DFT results

Boltzmann equation in r2SCAN run on Rb₂TeO₃ (space group P2₁/c, no. 14), temperature: 300 finished: mean width of the phonons, as a share of their frequency, at 300 K by the Boltzmann equation in r2SCAN = 11.8 %